We ran r2SCAN+rVV10 on wurtzite Zn0.67Mg0.33O doped with Si (2.08% of cation sites), charge-compensated by cation vacancies (2.08% of cation sites) (fully relaxed, single Zn30Mg16SiO48 SQS) (remark: not checked against measurements) and found that its static dielectric constant perpendicular to c at fixed strain is 7.59 and its static dielectric tensor component ε_33 at fixed strain is 8.59.
When wurtzite-type ZnS with calcium substituted on 41.7% of the cation sites (fully relaxed, single Zn28Ca20S48 SQS) is calculated with r²SCAN (remark: not checked against measurements), the static dielectric constant perpendicular to c at fixed strain is 9.23, the static dielectric tensor component ε_33 at fixed strain is 11.50, the high-frequency dielectric constant perpendicular to the c axis is 4.62 and the high-frequency relative permittivity ε_∞ along c is 4.76.
We ran r2SCAN+rVV10 on wurtzite Al0.67Sc0.33N with Ca on 8.33% of the cation sites and Ti on 8.33% of the cation sites (stress-free, one quasi-random Al24Sc16Ti4Ca4N48 cell) and found that its static dielectric constant perpendicular to c at fixed strain is 10.49 and its static dielectric tensor component ε_33 at fixed strain is 15.25.
We ran LDA on (Be, Ge)-codoped w-GaN with Be on 4.17% and Ge on 4.17% of cation sites (fully relaxed, single Ga44Be2Ge2N48 SQS) (remark: not checked against measurements) and found that its static dielectric constant perpendicular to c at fixed strain is 9.78 and its static dielectric tensor component ε_33 at fixed strain is 10.79.